We ran PBEsol on orthorhombic ordered Ti2BiSb2.5As0.5 (space group Amm2, no. 38) and found that its wavenumber of the lowest-lying optical phonon at the Brillouin zone centre (negative if imaginary) is 64.31 cm-1.
We ran MACE-MPA-0 (machine-learned potential) on hexagonal SrNiP (space group P-6m2, no. 187) and found that its wavenumber of the lowest-lying optical phonon at the Brillouin zone centre (negative if imaginary) is 116.5 cm-1.
We ran PET-OMAD-S (machine-learned potential) on tetragonal BeCdSi2As4 (space group I-4, no. 82) (-1.5% uniaxial strain parallel to [001]) and found that its wavenumber of the lowest-lying optical phonon at the Brillouin zone centre (negative if imaginary) is 70.75 cm-1.
We ran PET-OMat-S (machine-learned potential) on orthorhombic ordered Ga0.6Al0.4As0.2Sb0.8 (space group Imm2, no. 44) and found that its wavenumber of the lowest-lying optical phonon at the Brillouin zone centre (negative if imaginary) is 45.13 cm-1.
We ran PBEsol on orthorhombic SrMgZn2F8 (space group Cmmm, no. 65) (+2.4% (001) biaxial strain, out-of-plane dimension fixed) and found that its wavenumber of the lowest-lying optical phonon at the Brillouin zone centre (negative if imaginary) is 61.52 cm-1, its direction-averaged optical dielectric constant is 2.308 and its direction-averaged n(0) is 1.519.
When monoclinic WInO4 (space group P2_1/c, no. 14) (-1.2% uniaxial strain parallel to [100]) is calculated with SevenNet-0 (machine-learned potential), the wavenumber of the lowest-lying optical phonon at the Brillouin zone centre (negative if imaginary) is -316.3 cm-1.
When Mo2Ag2Cu (space group I4mm) is calculated with r²SCAN, the wavenumber of the lowest-lying optical phonon at the Brillouin zone centre (negative if imaginary) is 78.10 cm-1.
When monoclinic Cu2NiPbO4 (space group P2/m, no. 10) is calculated with r²SCAN (remark: not the ground state), the wavenumber of the lowest-lying optical phonon at the Brillouin zone centre (negative if imaginary) is 52.66 cm-1.
When 2H-TaS2 (space group P63/mmc) is calculated with r2SCAN+D3(BJ), the wavenumber of the lowest-lying optical phonon at the Brillouin zone centre (negative if imaginary) is 25.77 cm-1.
When tetragonal V4Au (space group I4/m, no. 87) (cell parameters taken from Ta4Au) is calculated with PET-OMAD-S (machine-learned potential), the wavenumber of the lowest-lying optical phonon at the Brillouin zone centre (negative if imaginary) is 70.55 cm-1.
When tetragonal LiAg2SbS4 (space group I-4, no. 82) (+0.5% uniaxial strain parallel to [110]) is calculated with r²SCAN, the wavenumber of the lowest-lying optical phonon at the Brillouin zone centre (negative if imaginary) is 27.62 cm-1.
We ran PBEsol on InGaAl3As5 (space group Imm2) (on the lattice of InGaAl3P5) and found that its wavenumber of the lowest-lying optical phonon at the Brillouin zone centre (negative if imaginary) is 33.63 cm-1.